DFT results

Formula; Space group; Case; Functional; Remark; Result; observed
TiTaCN; R3m; neutral Ti vacancy, 28-atom cell, from the pure elements; DFT (PBE); -; formation enthalpy 3.78 eV; -
monoclinic IrPtSi2(010); #11; 5.3 Å thick film; DFT (PBEsol); -; surface energy γ 2.12 J m⁻²; -
rhombohedral AlGaIn3P5; #160; antimony on the gallium site, on 1 of 4 sublattice sites; r²SCAN+rVV10; -; theoretical ε(lowest unoccupied) − ε(highest occupied) 0.000 eV; -
In3GaP2As2; Pmm2; neutral In-on-P antisite (next to 2 Ga and 2 In), 32-atom cell; DFT (PBEsol); -; "average displacement of first-nearest-neighbor atoms away from the defect site 0.188 Å; max. displacement of host atoms 0.246 Å"; -
V2SeS; Pmmn; -; SevenNet-0 (machine-learned potential); without LO-TO splitting; maximum zone-center phonon frequency (no LO-TO splitting) 355 cm⁻¹; -
orthorhombic hafnium disilicide; #70; vanadium on the hafnium site, on 1 of 12 sublattice sites; DFT (PBE); -; substitution energy 0.61 eV; -
orthorhombic titanium orthosilicate; #65; -; DFT (PBE); -; theoretical band gap Eg 1.07 eV; -
orthorhombic Al2CuRu; #65; neutral ruthenium on the copper site (next to 8 Al, 3 Cu and 3 Ru), 32-atom host supercell; DFT (PBEsol); -; "average displacement of first-nearest-neighbor atoms away from the defect site -0.021 Å; max. displacement of host atoms 0.064 Å"; -
Mg2CdZnO4; Pm; -; MACE-MPA-0 (machine-learned potential); -; cell volume per atom 13.3 Å^3/atom; -
orthorhombic AgMo4(010); #69; 8.8 Å thick film; DFT (PBE); -; theoretical band gap Eg 0.00 eV; -
rock-salt silver bromide(001); #225; 8.8 Å thick film; r2SCAN meta-GGA; -; EA 4.25 eV; AgBr (Fm-3m): electron affinity 3.5 eV (approximate value)
trigonal CdMgO3Zn(11-20); #156; 6.6 Å thick film; DFT (PBEsol); -; ionization energy 5.72 eV; -